Calculated properties

Calculations on the In₀.₅Ga₀.₅As₀.₄₃₇₅Sb₀.₅₆₂₅/GaSb heterojunction, coherently strained to (001)-oriented GaSb with HSE06 + spin-orbit coupling yield a CBO (GaSb − In₀.₅Ga₀.₅As₀.₄₃₇₅Sb₀.₅₆₂₅) of 0.471 eV, a VBO (In₀.₅Ga₀.₅As₀.₄₃₇₅Sb₀.₅₆₂₅ − GaSb) of -0.187 eV, a computed band gap Eg of In₀.₅Ga₀.₅As₀.₄₃₇₅Sb₀.₅₆₂₅ of 0.305 eV and a computed band gap Eg of GaSb of 0.589 eV.

Calculations on tetragonal Ba₂SnO₄(001) deposited on trigonal Ge₂As₂Te₅(0001) with r2SCAN+rVV10 yield a work of interfacial separation of 0.34 J m⁻², a shortest interatomic distance across the interface of 3.17 Å and an interface dipole potential step ΔV of -0.71 eV.

With r2SCAN with HSE06 band edges, we obtain for TiB on Ge(111) (remark: this method failed its lab check) an electron barrier height of 0.49 eV and a hole barrier height of 0.17 eV.

With r2SCAN+rVV10 with HSE06 band edges, we obtain for a tetragonal Bi₂O₂Se(112)/orthorhombic InVO₄(010) stack a VBO (Bi₂O₂Se − InVO₄) of 2.26 eV.